DFT results

Calculations on BaMgPH (P4/nmm) with DFT (r2SCAN) yield a formation energy of -0.97 eV per atom.